Calculated properties

PBEsol predicts that the trigonal Ti3CN2 (10-10) surface (#164) (10.4 Å film) has an electron work function of 3.86 eV. PBEsol gives the rhombohedral IrCo6 (10-11) surface (#148) (4.2 Å film) an electron work function of 4.41 eV. PBE+D3(BJ) gives the cubic elemental silver (111) surface (#225) (9.6 Å film) an electron work function of 4.46 eV. Measurements on it find a work function of 4.6 eV (single crystal, (111) face, UPS secondary electron cutoff). PBEsol gives the orthorhombic VGeO4 (010) surface (#65) (6.4 Å film) an electron work function of 5.21 eV. r2SCAN gives an ultrathin sheet of TiSSe (remark: doubtful) an electron work function of 5.48 eV. r2SCAN predicts that the (001) surface of β-SbO2 (C2/c) (9.1 Å film) has an electron work function of 5.37 eV. LDA gives a sheet of In2AsBi (P4mm) (1 layer) (remark: doubtful) an electron work function of 4.18 eV. LDA predicts that the trigonal Ga2InN3 (10-10) surface (#164) (8.0 Å film) has an electron work function of 4.70 eV. PBEsol gives the orthorhombic RuNiGeSi (010) surface (#31) (11.0 Å film) an electron work function of 4.62 eV. revPBE predicts that the (110) surface of Cu4Zn (I4/m) (8.2 Å film) has an electron work function of 3.80 eV. PBE gives the tetragonal TaTiC2 (110) surface (#123) (10.9 Å film) an electron work function of 3.65 eV. optB88-vdW predicts that an ultrathin sheet of trigonal hafnium ditelluride (#164) (1 layer) (remark: doubtful) has an electron work function of 4.89 eV.